First-principles data

C10H10Cd2N4O10 (P21/c)
functional: r2SCAN+rVV10
energy above hull: 128 meV/atom
cohesive energy: 4.90 eV/atom
density: 2.70 g/cm³

CaNa2Ge (Pmmn)
functional: r2SCAN shifted to the HSE06 gap
refractive index at long wavelengths: 4.12
electronic permittivity: 17.0
refractive index at 589 nm: 3.15
birefringence at long wavelengths: 0.155
birefringence at 589 nm: 1.182
onset of direct absorption at 1 per μm: 0.49 eV

YIn2Al (P4/mmm)
functional: DFT (r2SCAN)
resistivity times mean free path along worst axis: 13.3 ×10⁻¹⁶ Ω m²

Y2Pd3ZnGe4 (P-4m2)
functional: DFT (r2SCAN)
nearest neighbours (Pd–Ge): 2.43 Å
nearest neighbours (Zn–Ge): 2.55 Å
nearest neighbours (Y–Ge): 3.10 Å

InY3O (I4/mmm)
functional: DFT (r2SCAN)
remark: metallic, and in good metals electrons carry most of the heat
bulk over shear modulus: 2.24
longitudinal sound speed: 4.53 km/s
transverse sound speed: 2.40 km/s
mean sound speed: 2.68 km/s
Debye temperature: 279 K
minimum lattice thermal conductivity: 0.64 W/(m K)

BaPt3Ga4 (P4/mmm)
functional: DFT (r2SCAN)
volume: 19.9 Å³/atom

C10H18N2O6Zn2 (P21/c)
functional: r2SCAN+rVV10
elastic constant (C46): 1.0 GPa

GeSi (P-6m2)
functional: DFT (r2SCAN)
energy above hull: 24 meV/atom
cohesive energy: 4.25 eV/atom
density: 3.92 g/cm³